Hg2Mg5CdTe8 in Pm / PET-OMat-S (machine-learned potential) / bulk modulus K: 35 GPa
ZrRhCuSi₂ in I-4m2 / PET-MAD-S 1.6 (machine-learned potential) / bulk modulus K: 172 GPa